First-principles data

Crystal; Symmetry; Case; Method; Remark; F height above the topmost atom of the film [Å]; Smallest F adatom–Ta nearest-neighbour separation [Å]
tantalum(III) nitride; #187; unsupported 0.72-nm-thick nanosheet with (0001) faces, made, thickness 5 atomic layers, two Ta-terminated surfaces, plus an ordered top-side F adlayer, areal density 6.7 at./nm²; r²SCAN; "magnetic here, unlike the bulk, perhaps spuriously; not relaxed again in its lowest spin state"; 1.37; 2.19